Relaxed structures from a DFT study of the reaction TiCl4 → TiCl3* + Cl* (dissociative adsorption) on bare Ti(0001)

They can include metastable forms and reference structures, such as a clean host or a free molecule. Learned potentials proposed many of the starting structures, and made any amorphous part.

A slab (Cl4Ti65, net moment 8 μB), relaxed in r2SCAN+rVV10 with the first 32 atoms held:
69
Lattice="11.7103 0 0 -5.8552 10.1414 0 0 0 27.5" pbc="T T F"
Ti 0 1.69 6
Ti 2.928 1.69 6
Ti 5.855 1.69 6
Ti 8.783 1.69 6
Ti -1.464 4.226 6
Ti 1.464 4.226 6
Ti 4.391 4.226 6
Ti 7.319 4.226 6
Ti -2.928 6.761 6
Ti 0 6.761 6
Ti 2.928 6.761 6
Ti 5.855 6.761 6
Ti -4.391 9.296 6
Ti -1.464 9.296 6
Ti 1.464 9.296 6
Ti 4.391 9.296 6
Ti 1.464 0.845 8.313
Ti 4.391 0.845 8.313
Ti 7.319 0.845 8.313
Ti 10.246 0.845 8.313
Ti 0 3.381 8.313
Ti 2.928 3.381 8.313
Ti 5.855 3.381 8.313
Ti 8.783 3.381 8.313
Ti -1.464 5.916 8.313
Ti 1.464 5.916 8.313
Ti 4.391 5.916 8.313
Ti 7.319 5.916 8.313
Ti -2.928 8.451 8.313
Ti 0 8.451 8.313
Ti 2.928 8.451 8.313
Ti 5.855 8.451 8.313
Ti 1.354 9.346 10.627
Ti 7.343 4.189 10.75
Ti 4.431 4.259 10.728
Ti 2.895 6.663 10.729
Ti -2.928 6.758 10.694
Ti 4.501 9.351 10.671
Ti 8.789 1.619 10.769
Ti 0.015 1.705 10.763
Ti 2.935 1.657 10.751
Ti 5.831 1.731 10.788
Ti -1.499 4.182 10.77
Ti 1.426 4.275 10.774
Ti 0.058 6.805 10.812
Ti 5.77 6.815 10.821
Ti -4.391 9.252 10.769
Ti -1.434 9.258 10.817
Ti 2.969 8.51 12.622
Ti 1.472 0.817 12.945
Ti 0.023 3.382 12.932
Ti 2.941 3.373 12.881
Ti 5.84 3.437 12.934
Ti -1.49 5.9 12.891
Ti 7.343 5.901 12.88
Ti -2.927 8.394 12.924
Ti 4.376 0.83 13.007
Ti 7.337 0.783 12.976
Ti 10.255 0.823 13.014
Ti 8.751 3.301 13.029
Ti 4.345 5.878 13.02
Ti 1.462 5.913 13.137
Ti 0.15 8.417 13.131
Ti 5.843 8.499 13.065
Cl 5.832 0.105 14.936
Cl 4.311 7.579 14.891
Cl 8.865 1.482 14.999
Ti 2.266 9.109 14.958
Cl 0.843 7.043 15.297

A slab (Cl4Ti65, net moment 8 μB), relaxed in r2SCAN+rVV10 with the first 32 atoms held:
69
Lattice="11.7103 0 0 -5.8552 10.1414 0 0 0 27.5" pbc="T T F"
Ti 0 1.69 6
Ti 2.928 1.69 6
Ti 5.855 1.69 6
Ti 8.783 1.69 6
Ti -1.464 4.226 6
Ti 1.464 4.226 6
Ti 4.391 4.226 6
Ti 7.319 4.226 6
Ti -2.928 6.761 6
Ti 0 6.761 6
Ti 2.928 6.761 6
Ti 5.855 6.761 6
Ti -4.391 9.296 6
Ti -1.464 9.296 6
Ti 1.464 9.296 6
Ti 4.391 9.296 6
Ti 1.464 0.845 8.313
Ti 4.391 0.845 8.313
Ti 7.319 0.845 8.313
Ti 10.246 0.845 8.313
Ti 0 3.381 8.313
Ti 2.928 3.381 8.313
Ti 5.855 3.381 8.313
Ti 8.783 3.381 8.313
Ti -1.464 5.916 8.313
Ti 1.464 5.916 8.313
Ti 4.391 5.916 8.313
Ti 7.319 5.916 8.313
Ti -2.928 8.451 8.313
Ti 0 8.451 8.313
Ti 2.928 8.451 8.313
Ti 5.855 8.451 8.313
Ti 1.449 9.175 10.624
Ti 5.752 1.713 10.729
Ti 8.884 1.76 10.671
Ti 4.441 4.241 10.729
Ti -2.934 6.763 10.695
Ti 2.948 1.632 10.773
Ti 0.02 1.695 10.763
Ti 7.321 4.127 10.823
Ti -1.503 4.249 10.768
Ti 1.438 4.249 10.751
Ti 2.948 6.72 10.788
Ti -0.02 6.806 10.817
Ti 5.835 6.802 10.75
Ti -4.45 9.29 10.77
Ti -1.4 9.325 10.812
Ti 4.33 9.338 10.768
Ti 7.389 0.852 12.617
Ti 1.476 0.864 12.933
Ti -0.023 3.402 12.945
Ti 2.927 3.395 12.881
Ti -1.517 5.945 12.923
Ti 4.43 5.875 12.932
Ti 7.316 5.945 12.882
Ti -2.959 8.438 12.893
Ti 10.232 0.865 13.012
Ti 5.799 3.359 13.024
Ti 1.438 5.91 13.009
Ti 2.878 8.499 12.973
Ti 5.77 8.465 13.03
Ti 4.388 0.847 13.135
Ti 8.817 3.346 13.065
Ti 0.043 8.597 13.13
Cl 7.258 2.48 14.893
Cl 1.54 7.532 14.935
Cl 4.25 9.473 14.997
Ti 1.7 10.085 14.954
Cl -0.802 9.884 15.293

A slab (Cl4Ti65, net moment 8 μB), relaxed in r2SCAN+rVV10 with the first 32 atoms held:
69
Lattice="11.7103 0 0 -5.8552 10.1414 0 0 0 27.5" pbc="T T F"
Ti 0 1.69 6
Ti 2.928 1.69 6
Ti 5.855 1.69 6
Ti 8.783 1.69 6
Ti -1.464 4.226 6
Ti 1.464 4.226 6
Ti 4.391 4.226 6
Ti 7.319 4.226 6
Ti -2.928 6.761 6
Ti 0 6.761 6
Ti 2.928 6.761 6
Ti 5.855 6.761 6
Ti -4.391 9.296 6
Ti -1.464 9.296 6
Ti 1.464 9.296 6
Ti 4.391 9.296 6
Ti 1.464 0.845 8.313
Ti 4.391 0.845 8.313
Ti 7.319 0.845 8.313
Ti 10.246 0.845 8.313
Ti 0 3.38 8.313
Ti 2.928 3.38 8.313
Ti 5.855 3.38 8.313
Ti 8.783 3.38 8.313
Ti -1.464 5.916 8.313
Ti 1.464 5.916 8.313
Ti 4.391 5.916 8.313
Ti 7.319 5.916 8.313
Ti -2.928 8.451 8.313
Ti 0 8.451 8.313
Ti 2.928 8.451 8.313
Ti 5.855 8.451 8.313
Ti 1.448 9.179 10.625
Ti 5.753 1.711 10.728
Ti 8.884 1.756 10.672
Ti 4.44 4.239 10.729
Ti -2.932 6.763 10.697
Ti 5.834 6.799 10.75
Ti 2.947 1.632 10.772
Ti 0.021 1.692 10.764
Ti 7.322 4.125 10.823
Ti -1.502 4.246 10.768
Ti 1.44 4.249 10.752
Ti 2.945 6.719 10.787
Ti -0.018 6.802 10.817
Ti -4.447 9.286 10.771
Ti -1.404 9.321 10.812
Ti 4.332 9.334 10.769
Ti 7.39 0.851 12.62
Ti 1.478 0.86 12.932
Ti -0.02 3.399 12.945
Ti 2.927 3.392 12.883
Ti -1.515 5.941 12.922
Ti 4.429 5.873 12.93
Ti 7.316 5.944 12.883
Ti -2.957 8.436 12.898
Ti 10.231 0.862 13.014
Ti 5.799 3.359 13.023
Ti 1.44 5.905 13.009
Ti 2.88 8.496 12.972
Ti 5.773 8.464 13.03
Ti 4.389 0.846 13.131
Ti 8.818 3.345 13.064
Ti 0.044 8.593 13.127
Cl 7.256 2.475 14.889
Cl 1.54 7.529 14.934
Cl 4.252 9.468 14.998
Ti 1.7 10.077 14.956
Cl -0.806 9.876 15.289

A slab (Cl4Ti65, net moment 3.6 μB), relaxed in r2SCAN+rVV10 with the first 32 atoms held:
69
Lattice="11.7103 0 0 -5.8552 10.1414 0 0 0 27.5" pbc="T T F"
Ti 0 1.69 6
Ti 2.928 1.69 6
Ti 5.855 1.69 6
Ti 8.783 1.69 6
Ti -1.464 4.226 6
Ti 1.464 4.226 6
Ti 4.391 4.226 6
Ti 7.319 4.226 6
Ti -2.928 6.761 6
Ti 0 6.761 6
Ti 2.928 6.761 6
Ti 5.855 6.761 6
Ti -4.391 9.296 6
Ti -1.464 9.296 6
Ti 1.464 9.296 6
Ti 4.391 9.296 6
Ti 1.464 0.845 8.313
Ti 4.391 0.845 8.313
Ti 7.319 0.845 8.313
Ti 10.246 0.845 8.313
Ti 0 3.381 8.313
Ti 2.928 3.381 8.313
Ti 5.855 3.381 8.313
Ti 8.783 3.381 8.313
Ti -1.464 5.916 8.313
Ti 1.464 5.916 8.313
Ti 4.391 5.916 8.313
Ti 7.319 5.916 8.313
Ti -2.928 8.451 8.313
Ti 0 8.451 8.313
Ti 2.928 8.451 8.313
Ti 5.855 8.451 8.313
Ti 8.77 1.492 10.632
Ti -1.296 4.32 10.614
Ti 7.158 4.319 10.603
Ti 2.945 1.686 10.734
Ti 2.94 6.744 10.718
Ti -4.398 9.291 10.731
Ti -0.114 1.75 10.787
Ti 5.957 1.745 10.817
Ti 1.47 4.142 10.776
Ti 4.385 4.165 10.781
Ti -2.917 6.638 10.772
Ti -0.045 6.809 10.771
Ti 5.907 6.805 10.793
Ti -1.456 9.297 10.789
Ti 1.383 9.322 10.811
Ti 4.462 9.334 10.762
Ti 8.783 3.382 12.389
Ti 2.956 8.448 12.845
Ti 1.428 0.875 12.891
Ti 1.456 5.901 12.866
Ti 4.406 5.912 12.904
Ti -2.968 8.382 12.898
Ti 4.403 0.896 12.976
Ti 2.932 3.355 12.972
Ti -0.029 8.402 13.046
Ti 5.871 8.483 12.98
Ti 10.191 0.916 13.116
Ti -0.08 3.396 13.108
Ti 5.957 3.412 13.075
Ti -1.489 5.832 13.106
Ti 7.366 5.848 13.086
Ti 7.394 0.906 13.19
Ti 8.756 3.437 14.708
Cl -0.127 10.091 14.851
Cl 6.697 4.601 15.247
Cl 8.956 1.098 15.326
Cl -0.857 4.548 15.276

A slab (Cl4Ti65, net moment 3.6 μB), relaxed in r2SCAN+rVV10 with the first 32 atoms held:
69
Lattice="11.7103 0 0 -5.8552 10.1414 0 0 0 27.5" pbc="T T F"
Ti 0 1.69 6
Ti 2.928 1.69 6
Ti 5.855 1.69 6
Ti 8.783 1.69 6
Ti -1.464 4.226 6
Ti 1.464 4.226 6
Ti 4.391 4.226 6
Ti 7.319 4.226 6
Ti -2.928 6.761 6
Ti 0 6.761 6
Ti 2.928 6.761 6
Ti 5.855 6.761 6
Ti -4.391 9.296 6
Ti -1.464 9.296 6
Ti 1.464 9.296 6
Ti 4.391 9.296 6
Ti 1.464 0.845 8.313
Ti 4.391 0.845 8.313
Ti 7.319 0.845 8.313
Ti 10.246 0.845 8.313
Ti 0 3.381 8.313
Ti 2.928 3.381 8.313
Ti 5.855 3.381 8.313
Ti 8.783 3.381 8.313
Ti -1.464 5.916 8.313
Ti 1.464 5.916 8.313
Ti 4.391 5.916 8.313
Ti 7.319 5.916 8.313
Ti -2.928 8.451 8.313
Ti 0 8.451 8.313
Ti 2.928 8.451 8.313
Ti 5.855 8.451 8.313
Ti 0.001 1.506 10.604
Ti -1.642 4.314 10.632
Ti 1.629 4.325 10.616
Ti 5.846 6.781 10.716
Ti -1.472 9.294 10.732
Ti 1.466 9.312 10.734
Ti 5.859 1.695 10.789
Ti 2.826 1.762 10.774
Ti 8.881 1.751 10.818
Ti 7.3 4.14 10.811
Ti 4.409 4.161 10.77
Ti -0.004 6.632 10.788
Ti -2.858 6.804 10.761
Ti 2.857 6.809 10.773
Ti -4.328 9.32 10.796
Ti 4.335 9.322 10.781
Ti 0.002 3.38 12.389
Ti 7.33 5.94 12.842
Ti 4.312 0.843 12.899
Ti 4.371 5.914 12.862
Ti 0.008 8.403 12.892
Ti 5.857 8.463 12.905
Ti 7.369 0.827 12.976
Ti 5.795 3.378 13.046
Ti -2.894 8.448 12.981
Ti 2.907 8.466 12.97
Ti 1.428 0.92 13.087
Ti 10.328 0.916 13.076
Ti 2.841 3.4 13.111
Ti -1.432 5.83 13.115
Ti 1.44 5.837 13.112
Ti 8.872 3.412 13.189
Ti 0.028 3.327 14.709
Cl 7.21 2.45 14.849
Cl 0.015 0.964 15.251
Cl 2.036 4.581 15.283
Cl -1.894 4.671 15.326

A slab (Cl4Ti65, net moment 6.6 μB), relaxed in r2SCAN+rVV10 with the first 32 atoms held:
69
Lattice="11.7103 0 0 -5.8552 10.1414 0 0 0 27.5" pbc="T T F"
Ti 0 1.69 6
Ti 2.928 1.69 6
Ti 5.855 1.69 6
Ti 8.783 1.69 6
Ti -1.464 4.226 6
Ti 1.464 4.226 6
Ti 4.391 4.226 6
Ti 7.319 4.226 6
Ti -2.928 6.761 6
Ti 0 6.761 6
Ti 2.928 6.761 6
Ti 5.855 6.761 6
Ti -4.391 9.296 6
Ti -1.464 9.296 6
Ti 1.464 9.296 6
Ti 4.391 9.296 6
Ti 1.464 0.845 8.313
Ti 4.391 0.845 8.313
Ti 7.319 0.845 8.313
Ti 10.246 0.845 8.313
Ti 0 3.38 8.313
Ti 2.928 3.38 8.313
Ti 5.855 3.38 8.313
Ti 8.783 3.38 8.313
Ti -1.464 5.916 8.313
Ti 1.464 5.916 8.313
Ti 4.391 5.916 8.313
Ti 7.319 5.916 8.313
Ti -2.928 8.451 8.313
Ti 0 8.451 8.313
Ti 2.928 8.451 8.313
Ti 5.855 8.451 8.313
Ti 5.857 1.509 10.639
Ti 4.259 4.334 10.632
Ti 7.452 4.309 10.603
Ti 0.008 6.751 10.712
Ti -4.383 9.298 10.722
Ti 4.4 9.312 10.702
Ti -0.009 1.71 10.782
Ti 3.057 1.746 10.761
Ti 8.671 1.708 10.803
Ti -1.45 4.148 10.793
Ti 1.429 4.154 10.813
Ti 5.839 6.66 10.834
Ti -2.989 6.799 10.764
Ti 2.976 6.774 10.817
Ti -1.526 9.318 10.802
Ti 1.508 9.314 10.755
Ti 5.851 3.366 12.447
Ti 10.217 0.816 12.946
Ti 1.554 0.872 12.874
Ti -1.493 5.92 12.871
Ti 0.008 8.429 12.879
Ti 2.959 8.499 12.92
Ti 5.85 8.471 12.887
Ti 3.045 3.359 13.029
Ti 8.64 3.393 13.021
Ti 1.427 5.922 12.961
Ti -2.975 8.438 12.976
Ti 4.445 0.891 13.148
Ti 7.204 0.868 13.114
Ti -0.008 3.363 13.064
Ti 7.286 5.783 13.095
Ti 4.439 5.846 13.224
Cl 10.157 2.48 14.811
Ti 5.965 3.378 14.767
Cl 2.653 5.009 14.876
Cl 5.896 1.026 15.32
Cl 5.989 5.744 15.318
